Task: estimate the DFT (PBEsol) result for aluminum nitride (biaxially strained by +3.6% in the (0001) plane, cell otherwise fixed).
Answer: min. optical phonon freq. at Γ (imag. as negative) 242.1 cm-1 and mean high-frequency relative permittivity 4.733
Experiment gives unstrained AlN (P63mc) an electronic permittivity of 4.6.

Task: estimate the DFT (PBEsol) result for CdHgS₂ (space group P4̄m2).
Answer: min. optical phonon freq. at Γ (imag. as negative) 34.13 cm-1

Q: What does DFT (PBE) give for SnCSi₆ (space group R3m)?
A: The min. optical phonon freq. at Γ (imag. as negative) is 100.9 cm-1.

Q: What does DFT (PBEsol) give for a sheet of MoS2 (+3% uniaxial strain along a shortest lattice vector)?
A: The min. optical phonon freq. at Γ (imag. as negative) is 280.6 cm-1.